First-principles data

Task: estimate the HSE06 result for Hf substituting for C (HfC) in 3C-SiC (relaxed off-site Hf, interstitial–vacancy-like configuration, defect charge +2) (remark: from a small supercell, whose images affect the defect strongly).
Answer: distance from Hf to C (the 3 nearest C among the neighbors of Hf and of its starting site) 2.15 Å, stretching force constant between Hf and C (the 3 nearest C among the neighbors of Hf and of its starting site) 11.3 eV/Å², distance from Hf to Si (the 3 nearest Si among the neighbors of Hf and of its starting site) 2.34 Å, stretching force constant between Hf and Si (the 3 nearest Si among the neighbors of Hf and of its starting site) 19.0 eV/Å², distance from Hf to Si (the 4th nearest Si among the neighbors of Hf and of its starting site) 3.00 Å and stretching force constant between Hf and Si (the 4th nearest Si among the neighbors of Hf and of its starting site) 1.7 eV/Å²